We ran harmonic transition-state theory on optB88-vdW//rev-vdW-DF2 on the reaction Si2H6* → 2 SiH3* on Si-terminated NiSi2(111) precovered with 7.8 CO per nm² (1.15 nm² cell) (remark: the same calculation in rev-vdW-DF2 missed its lab check on clean surfaces' barriers; the surface itself rearranges; the layer rearranges into a lower form than its reference; the layer has a lower arrangement that the search missed; counts from the reactant's rearranged layer; the top may be too high, as its layer is in a higher form than the reactant's; the layer is metastable) and found that its log10(k<sub>f</sub>/s⁻¹) at 200 °C is -3.7, its log10(k<sub>f</sub>/s⁻¹) at 300 °C is -1.1 and its log10(k<sub>f</sub>/s⁻¹) at 400 °C is 0.8.
We ran rev-vdW-DF2 on the reaction Cu(Me-amd)* → Cu(CH3NC(CH3)NCH2)* + H* on Al/Cu-terminated η2-CuAl(001) (axes b < c < a) (Me-amd: N,N'-dimethylacetamidinate) (remark: the barrier may be too low, as DFT didn't follow the whole path) and found that its stretched C-H bond length in the TS geometry (bond breaking) is 2.39 angstrom, its TS imaginary mode frequency with a frozen slab (absolute value) is 72 1/cm, its net charge on the adsorbate at the saddle point (Bader partitioning) is -1.55 e and its ΔZPE‡ (forward) is -0.18 eV.
When the band of the scissor of NH2 bonded to Hf and Si (3 modes per cell) at the reacting site after the step N-H* + HfI4 → N-HfI3* + HI on β-Si<sub>3</sub>N<sub>4</sub>(0001) (NH<sub>2</sub>: 6.0 nm⁻², NH: 6.0 nm⁻²) (supercell cross-section 1.5 nm²) is calculated with r2SCAN+rVV10 (remark: such values missed their lab check in r2SCAN+rVV10; the product may have lower forms), the harmonic frequency ω of the band's lowest-frequency mode is 1534 1/cm, the harmonic wave number of the uppermost mode in the band is 1554 1/cm, the harmonic vibrational frequency for an electric field normal to the surface is 1544 1/cm and the infrared absorption wavenumber (harmonic approx., in-plane field) is 1536 1/cm.
When MoO<sub>2</sub>Cl<sub>2</sub>(ads) → MoOCl<sub>2</sub>(ads) + O(ads) on Mo<sub>3</sub>Si(110) (Si termination, Cl precoverage 7.4 nm⁻²) (cell cross-section 1.35 nm^2) is calculated with harmonic transition-state theory on r2SCAN+rVV10//rev-vdW-DF2 (remark: the same calculation in rev-vdW-DF2 missed its lab check on clean surfaces' barriers; the layer rearranges into a higher form than its reference, and a lower one may exist; any barrier to entering the layer is left out; may be too fast, as any rise to the separated fragments isn't counted), the log₁₀ of the reaction probability per gas-surface collision at 300 °C, without blocking by the layer is 0.0.
We ran HSE06 on r2SCAN geometries on bulk SiGe (F-43m) in which 1.56% of the germanium sites are occupied by selenium (impurity density 3.7×10²⁰ cm⁻³) (ordered alloy, neutral dopants in a periodic supercell, undoped r2SCAN lattice parameters, without SOC) (remark: not checked against measurements; its carriers are neither clearly free nor bound; the conduction band edge is ill-defined) and found that its shift of the lowest split CBM level upon doping is -0.276 eV, its CB-edge spectral weight in the lowest split level is 38 %, its doping-induced shift of the second-lowest level of the split conduction band edge is 0.039 eV, its spectral weight carried by the second-lowest level arising from the conduction-band-edge splitting is 36 %, its doping-induced shift of the third-lowest CBM sublevel is 0.184 eV and its spectral weight of the third-lowest CBM-derived level is 25 %.
We ran r2SCAN on a Ga atom (bonded to 5 O; 3.95 Å from the defect) at interstitial H (charge -1; as H on metal; nearest metals In at 1.8 Å, In at 2.0 Å, Ga at 2.7 Å, Ga at 2.9 Å and Ga at 3.0 Å) in amorphous In-Ga oxide (In:Ga = 1:2) (remark: such values missed their lab check; a learned potential made the glass; usually not the lowest form at this charge; the sign means little, as η is near 1) and found that its C_Q(⁷¹Ga) is 16.1 MHz and its electric field gradient asymmetry parameter is 0.95.
When a vacancy–Ge defect pair (v<sub>N</sub>–Ge<sub>Al</sub>) in 2H-AlN (M<sub>tot</sub> = 1 μ_B at q = +1, M<sub>tot</sub> = 0 μ_B at q = 0) is calculated with r2SCAN + one-dimensional multiphonon theory with HSE06 coupling (remark: other routes probably dominate; such values missed their lab check badly, and real capture can be far faster), the direct multiphonon-emission cross section for conduction-band electron capture at room temperature, q = +1 is 3.4e-18 cm².
When one additional O atom incorporated in an amorphous W<sub>2</sub>C matrix (before zero-point correction, for one supercell, atom in its lowest-energy position 2.08 Å, 2.14 Å, 2.14 Å and 2.15 Å from four nearby W atoms) is calculated with PBEsol on rescaled r2SCAN geometries (remark: not checked against measurements; a learned potential made the glass), the solution energy per atom at the most stable site relative to triplet O<sub>2</sub> gas is -2.47 eV.
We ran r2SCAN on r2SCAN+rVV10 geometries on an F atom (bonded to B) of intact adsorbed BF3 on HfO<sub>2</sub>(001) (monoclinic, fluorinated, bridging F: 7.6 nm⁻²) (adsorption density 0.95 nm⁻²) (remark: one of several forms of this termination; the surface is metastable, as it has a lower form) and found that its ground-state Bader charge of F is -0.83 e, its Bader charge of F with the core hole (hole charge included) is 0.01 e and its Bader electrons gained by the adsorbate upon core-hole creation (overestimates the charge transfer) is 0.15.
When the reactant complex of the gas-phase protolysis Mo(NH2)3Cl2 + NH3 → Mo(NH2)4Cl + HCl (doublet) is calculated with PW6B95-D3(BJ)//ωB97X-D3(BJ) (remark: not checked against measurements), the enthalpy relative to the separated reactants at 298 K is -46.3 kJ/mol.
When a surface O atom (bonded to Ti, and to Zr of the adsorbate; level with the adsorbate-free surface's top heavy atom) beside reacted Zr(NMe2)4 (turned into C8H26N4Zr (with H2 from the slab, on O)) on hydroxylated (001) face of anatase-phase TiO<sub>2</sub> bearing 4.7 terminal OH groups per square nanometer (adsorption density 0.78 nm⁻²) is calculated with HSE06 ΔSCF on r2SCAN+rVV10 geometries (remark: its lab check passed, but had no case like this; the real surface's full reconstruction is left out; other products may be lower), the O 1s binding energy (referenced to the vacuum level of the adsorbate-free surface, calibrated to one measured line) is 535.38 eV and the E<sub>B</sub>(O 1s) − E<sub>B</sub>(substrate O 1s) is -0.38 eV.
When the aqueous oxidation of the Ge-Ge bond of GeH(GeH3)2-GeH3 (a cluster model of germanium) by H2O2 with HCl (3 further explicit waters, etchant at 1 mol/L, its parts already together, one-step oxidation) is calculated with B3LYP-D4/C-PCM (remark: this method missed its lab check; ωB97M-V's barriers for Ge and SiGe are far above those from measured etch rates), the Gibbs free energy increase at 25 °C between the two points that define the ωB97M-V barrier is 122.8 kJ/mol.